gas-phase ion-pair formation e⁻ + ZrCl3(OEt) → ZrCl3⁻ + OEt⁺ (rearranged) + e⁻ / ωB97M-V//ωB97X-D3(BJ) (remark: not checked against measurements; a ground state's spin is unsure) / minimum energy thermochemically required for the reaction at 0 K 9.80 eV